Simulation summary

| Compound | Space group | Case | Method | Remark | Result | expt. |
|---|---|---|---|---|---|---|
| tetragonal SrHfO3 | - | Ta-for-Sr substitution, 1 in 8 | vdW-DF-C09 | - | computed largest energy gap near the Fermi level 3.096 eV; computed energy gap between occupied and unoccupied states 0.453 eV | undoped SrHfO3 (cubic perovskite, Pm-3m): band gap = 6.1 eV |
| Hf2ZrSe2Te4 | P3m1 | Sb substituting for Se (next to 3 Zr), 1 in 8 | r2SCAN+D3(BJ) | - | ΔE_sub 2.34 eV | - |
| tetragonal Sr3PbBa2B2N6 | I4mm, no. 107 | - | r2SCAN meta-GGA | doubtful | reciprocal of the direction-averaged inverse hole effective mass 0.714 m₀ | - |
| hexagonal La2PdCuGe2 | P-6m2, no. 187 | neutral native Pd interstitial, 24-atom cell | r2SCAN+SOC | - | DOS near EF (about ±0.4 eV) 0.500 states/eV per atom | - |
| orthorhombic LaAlGe2(001) | Cmcm, no. 63 | 7.1 Å film | DFT (PBEsol) | - | work function 3.59 eV | - |
| tetragonal Pd4Ni | I4/mmm, no. 139 | - | DFT (PBEsol) | - | elastic stiffness c33 249.2 GPa; elastic stiffness c44 104.2 GPa; largest local magnetic moment (spin contribution) 0.888 Bohr magnetons; Poisson's ratio from the Hill-averaged bulk and shear moduli 0.346; polycrystalline longitudinal sound velocity 5.055 km s⁻¹; speed of sound (shear waves, polycrystal) 2.452 km s⁻¹ | - |
| monoclinic Pd2AsTe(100) | P21/c, no. 14 | 8.1 Å film | r2SCAN+D3(BJ) | - | specific surface energy 0.56 J/m2 | - |
| tetragonal RhNi4(101) | I4/m, no. 87 | 9.0 Å film | optB88-vdW | - | work function 4.51 eV | - |
| half-Heusler NbCoGe | - | - | SevenNet-0 (machine-learned potential) | - | average volume per atom 16.0 Å³/atom | - |
| tetragonal Hg7STe6 | I-4m2, no. 119 | Sb-for-Hg substitution (site 4 of 4), 1 in 14 | SCAN+rVV10 | doubtful: it includes the strain energy of another functional's geometry | ΔE_sub 1.59 eV | - |
| tetragonal La4PdNi | P4/mcc, no. 124 | - | HSE06 hybrid DFT | doubtful: it includes the strain energy of another functional's geometry | heat of formation -0.34 eV/atom | - |
| rhombohedral Rb2InBiBr6 | R3, no. 146 | Sr-for-Rb substitution (site 1 of 2), 1 in 6 | HSE06 hybrid DFT | - | net magnetic moment of the simulation cell (spin only) 1 Bohr magnetons; largest local magnetic moment (spin contribution) 0.409 Bohr magnetons | - |
| orthorhombic W2SeTe3 | Pmc21, no. 26 | - | rVV10 | - | average volume per atom 25.4 Å³/atom | - |
| triclinic Sb6S2Se2Te5 | P-1, no. 2 | neutral Se on the Sb site (next to 1 S), 30-atom cell | BEEF-vdW | - | DOS near EF (about ±0.4 eV) 0.164 states/eV per atom | - |
| monoclinic PbSnO3(100) | C2/m, no. 12 | 12.5 Å film | DFT (PBEsol) | - | absorptance of the freestanding film at 589 nm 0.011 %; absorptance of the freestanding film at 193 nm 18.34 % | - |
| CaPtAl2 | R3m | (11-20) surface, 10.8 Å film | DFT (PBEsol) | - | specific surface energy 1.27 J/m2 | - |